| formula | space group | system | method | E_surf [J/m^2] |
|---|---|---|---|---|
| spinel ZnCr2S4 | Fd-3m | (110) surface, ending in half a plane of S over half a plane of Cr, half a plane of S and ZnCrS2 | r²SCAN | 1.15 |
| orthorhombic CuBi2KS4 | Cmc21 | (130) face, Cu termination above K | r²SCAN | 0.33 |
| LaIrGe2 | Cmcm | (010) surface, ending in Ge over La | r²SCAN | 1.30 |
| C15 CaNi2 | Fd-3m | (100) surface, ending in half a plane of Ni over Ca | r²SCAN | 1.26 |